First-principles data

formula	theory	remark	penetration barrier through the sheet from the most stable site [eV]
one V atom on a free-standing InSe monolayer missing one Se atom from its upper face	RPBE on r²SCAN+rVV10 geometries	not checked against measurements; leaving the opening costs more	1.59
one Ti atom on free-standing graphene with a divacancy whose 4 rim atoms are replaced by O	HSE06+rVV10 on r²SCAN+rVV10 geometries	not checked against measurements; leaving the opening costs more; a lower state that displaces an atom of the sheet isn't counted	1.74
lone hafnium adatom on suspended monolayer 1H-TaS2 with a tantalum monovacancy	r²SCAN+rVV10 on rev-vdW-DF2 geometries	not checked against measurements; leaving the opening costs more; noisy, as this method makes the sheet falsely magnetic	4.13
single Mo atom on freestanding pristine monolayer MoS2 in the 1H phase	HSE06+rVV10 on r²SCAN+rVV10 geometries	not checked against measurements; the saddle is unconfirmed; assumes that the spin changes freely; a lower state that displaces an atom of the sheet isn't counted	2.15
one W atom on suspended single-layer 1H-MoS2 with a vacancy cluster of one Mo plus its six nearest-neighbour S atoms	rev-vdW-DF2 on r²SCAN+rVV10 geometries	not checked against measurements; the empty opening is metastable; assumes that the spin changes freely; leaving the opening costs more; a lower state that displaces an atom of the sheet isn't counted	0.68
single W atom on freestanding pristine monolayer MoTe2 in the 1H phase	RPBE on r²SCAN+rVV10 geometries	not checked against measurements; assumes that the spin changes freely	4.02
one Mo atom on free-standing monolayer 1T-PtSe2 with one Pt vacancy	r²SCAN+rVV10	not checked against measurements; a much deeper state that heals the lattice may be missing; leaving the opening costs more; a lower state that displaces an atom of the sheet isn't counted	3.19
one Al atom on defect-free freestanding single-layer 1T-PtSe2	HSE06+rVV10 on r²SCAN+rVV10 geometries	not checked against measurements; may not be converged	2.13
free-standing monolayer 1H-MoS2 with a 21.8°, S-S-bonded 5-7 tilt boundary and one adsorbed Rh atom	HSE06+rVV10 on r²SCAN+rVV10 geometries	not checked against measurements; assumes that the spin changes freely; leaving the opening costs more	2.04
one Al atom on free-standing monolayer 1T-PtS2 with two S vacancies, one in each face and as close as they can be	rev-vdW-DF2 on r²SCAN+rVV10 geometries	not checked against measurements; the empty opening is metastable; leaving the opening costs more; a lower state that displaces an atom of the sheet isn't counted	1.30
one Re atom on defect-free freestanding single-layer 1T-SnS2	HSE06+rVV10 on r²SCAN+rVV10 geometries	not checked against measurements	4.07
Re single atom on a free-standing 1H-MoS2 monolayer with a single O-for-S substitution in the top S layer	r²SCAN+rVV10	not checked against measurements	3.21
one Ir atom on free-standing monolayer 1H-MoTe2 with O in place of one Te of the upper face	r²SCAN+rVV10	not checked against measurements; may not be converged	1.63
one Ta atom on free-standing pristine monolayer 1T-TiS2	RPBE on r²SCAN+rVV10 geometries	not checked against measurements; a lower state that displaces an atom of the sheet isn't counted	1.72
one W atom on a free-standing GaSe monolayer missing one Se atom from its upper face	r²SCAN+rVV10	not checked against measurements; assumes that the spin changes freely; leaving the opening costs more	5.19
single Pt atom on freestanding pristine monolayer MoTe2 in the 1H phase	RPBE on r²SCAN+rVV10 geometries	not checked against measurements	0.88